{"compound": "reaction Ru(cymene)(chd)* → Ru(cymene)* + chd* on Ru(0001) precovered with 0.6 cymene per nm²", "system": "1.59 nm² cell, chd: 1,3-cyclohexadiene, cymene: p-cymene", "method": "RPBE//rev-vdW-DF2", "remark": "DFT didn't follow the whole path; the saddle is mainly another motion than the bond's breaking; the reactant is unbound in this method, so this means little", "barrier height from the adsorbed reactant to the transition state [eV]": 3.98}
{"compound": "elementary step CHNH₂* + * → CHNH* + H* on Mo(111)", "method": "optB88-vdW//rev-vdW-DF2", "remark": "the same calculation in rev-vdW-DF2 missed its lab check", "barrier height from the adsorbed reactant to the transition state [eV]": 0.79}